## non-crystalline In-Zn oxide of metal composition In:Zn = 1:5, Zn atom (bonded to 4 O; 3.11 Å from the defect) at an O vacancy holding one H (charge +1; as H on metal; the missing O was bonded to 4 Zn; nearest metals Zn at 1.9 Å, Zn at 2.0 Å, Zn at 2.1 Å, Zn at 3.1 Å and Zn at 3.1 Å)
HSE06 on r2SCAN geometries results
remark: such values missed their lab check; a learned potential made the glass
C_Q (e²qQ/h) of ⁶⁷Zn: -8.5 MHz

## indium arsenide (space group F-43m, no. 216), under a constant hydrostatic pressure of 8 GPa, in tension along [111], other stresses relaxed, stress and strain counted from the hydrostatic state
GGA-PBEsol results
σ_true at 1% tensile strain: 0.97 GPa
σ_true at 2.5% tensile strain: 2.46 GPa
σ_true at 5% tensile strain: 5.02 GPa
σ_true at 7.5% tensile strain: 7.64 GPa
σ_true at 10% tensile strain: 10.2 GPa
σ_true at 12.5% tensile strain: 12.6 GPa

## an extra F atom in amorphous Ru80P20, in one cell, at the most stable site, with nearby atoms Ru 2.13, Ru 2.17, Ru 2.20, Ru 2.48, Ru 2.71 Å away, without zero-point energy
r2SCAN meta-GGA results
remark: not checked against measurements; a learned potential made the glass
E_sol (most stable site, per atom, vs. F2 gas): -0.49 eV

## monoclinic hafnia (space group P21/c, no. 14), Sc_Hf-W_Hf complex, charge 0, spin 1/2, about C1 symmetry
r2SCAN on HSE06 geometries results
total spin-up minus spin-down population of the Hf atoms: 0.04 electrons
total spin-up minus spin-down population of the O atoms: 0.21 electrons
total spin-up minus spin-down population of the Sc atoms: 0.00 electrons
total spin-up minus spin-down population of the W atoms: 0.74 electrons

## Cl adsorbed on clean Ru(10-10), coverage 4.4 nm⁻², 0.92 nm² cell
r2SCAN+rVV10 results
remark: from a provisional projection; its electronic state is in doubt; r2SCAN+rVV10's magnetism here may be an artefact
ICOHP(Cl-Ru), mean for added Cl bonded to 2 Ru: -2.53 eV
mean ICOBI per Cl–Ru bond, added Cl with 2 Ru neighbors: 0.37

## layered hexagonal (held flat) AlN with Mg on 25% of the cation sites and Hf on 25% of the cation sites, with the dopants filling whole columns along c, stress-free, Al24Mg12Hf12N48 cell
HSE06 on r2SCAN+rVV10 geometries results
remark: not checked against measurements
E − Ewz: 54.0 meV per formula unit

## product complex for the gas-phase ligand-exchange reaction Nb(CH3)3F2 + Al(CH3)3 → Nb(CH3)4F + Al(CH3)2F, singlet
ωB97X-D3(BJ) results
Al–F distance (bond formed in the reaction): 1.81 angstrom
aluminum-fluorine bond order from Mayer analysis for the bond that the reaction forms: 0.60

## non-crystalline In-Ga oxide of metal composition In:Ga = 2:1, O atom (bonded to 2 In and 1 Ga; 3.26 Å from the defect) at an O vacancy holding one H (charge -1; as H on metal; the missing O was bonded to 1 In and 2 Ga; nearest metals In at 1.5 Å, Ga at 2.1 Å, Ga at 2.1 Å, In at 3.2 Å and Ga at 3.4 Å)
LAK on r2SCAN geometries results
remark: such values missed their lab check; a learned potential made the glass; the structure isn't a minimum in HSE06; it may ionize in a larger cell; metals trap two of the electrons, and in HSE06 such forms are almost never as stable as charge +1
electric quadrupole coupling constant C_Q of the O-17 nucleus: 4.89 MHz

## diamond(100)(2×1) + 4.0 Cl/nm², adsorbed on the bare symmetric-dimer surface, 1.01 nm² cell
r2SCAN+rVV10 results
remark: r2SCAN+rVV10's magnetism here may be an artefact
back-bond scission count per cell: 0

## non-crystalline In-Zn oxide of metal composition In:Zn = 1:3, Zn atom (bonded to 4 O; 3.99 Å from the defect) at an O vacancy holding one H (charge -1; as H on metal; the missing O was bonded to 3 In and 1 Zn; nearest metals In at 1.6 Å, In at 2.0 Å, Zn at 2.3 Å, In at 2.7 Å and In at 3.6 Å)
r2SCAN meta-GGA results
remark: not checked against measurements; a learned potential made the glass; it may ionize in a larger cell; metals trap two of the electrons, and in HSE06 such forms are almost never as stable as charge +1; without the cell's charged background, about 0.2 eV higher per unit of positive charge; with the core hole its sign may differ
initial-state chemical shift of the Zn 1s binding energy from its mean in the defect-free film: -0.10 eV
defect-induced initial-state shift in the Zn 1s binding energy of the same atom: -0.09 eV

## atomic N on the (10-10) face of β-Si3N4 with 4.5 NH2 and 4.5 NH per nm², coverage 0.76 per nm²
HSE06-D3//r2SCAN+rVV10 results
remark: not checked against measurements; at best metastable, as a reacted form is lower in r2SCAN+rVV10; a bond of the surface opens
Ead (negative values indicate attraction to the surface): -1.52 eV
E_ads (vs. ½ N2): 3.38 eV

## HZO (space group Pc, no. 7), C_O-La_Zr complex, polar orthorhombic phase, Hf and Zr in alternate (001) planes, charge -1, at a 4-fold site of O, C1 symmetry, atom: the defect's C, with 1 O, 2 Hf, 1 Zr and 1 La as neighbours
r2SCAN meta-GGA results
single-atom spring constant k_max along the stiffest direction with all other atoms clamped: 30.3 eV/Å²
on-site force constant along the intermediate principal axis (all other atoms fixed): 15.6 eV/Å²
smallest eigenvalue of the on-site force-constant matrix with all other atoms held fixed: 11.6 eV/Å²

## the gas-phase protolysis WBr3Cl2 + HCl → WBr2Cl3 + HBr
transition-state theory with Eckart tunneling on ωB97M-V//ωB97X-D3(BJ) results
remark: this method missed its lab check on rates; strong spin-orbit coupling is left out
log10 of the reaction efficiency k/k_coll at 100 °C in the high-pressure limit: -6.9
log10 of the reaction efficiency k/k_coll at 200 °C in the high-pressure limit: -6.4
log10 of the reaction efficiency k/k_coll at 300 °C in the high-pressure limit: -6.1
log10 of the reaction efficiency k/k_coll at 400 °C in the high-pressure limit: -5.8

## non-crystalline In–Ga–Zn oxide with [In]:[Ga]:[Zn] = 2:1:3, In atom (bonded to 6 O at 2.12 to 2.32 Å), defect-free, quenched sample 7
r2SCAN with semicore states results
remark: such values missed their lab check, which had only other elements; a learned potential made the glass
C_Q(¹¹⁵In): 89 MHz

## alpha-quartz silica, Al_Si-Li_i complex, charge -1, spin 1/2, about C1 symmetry, nucleus: Si with 4 O at 1.63 to 1.70 Å and 1 Li at 2.62 Å, 2.65 Å from the atom with the most spin
r2SCAN on HSE06 geometries results
remark: this charge is never the stable one; the isotropic part lacks core polarization
isotropic part of the ²⁹Si hyperfine tensor: -109 MHz
A_dip(²⁹Si) (A∥ = A_iso + 2A_dip): -13.2 MHz

## dissociation of adsorbed RhCl(PF3)2 into adsorbed Rh(PF3)2 and Cl on Al-precovered Rh(211) (5.6 Al atoms per nm²), 1.78 nm² cell
RPBE//rev-vdW-DF2 results
remark: an adsorbed state may be short-lived; it may split as it lands
energy barrier for the surface reaction from the adsorbed initial state: 0.02 eV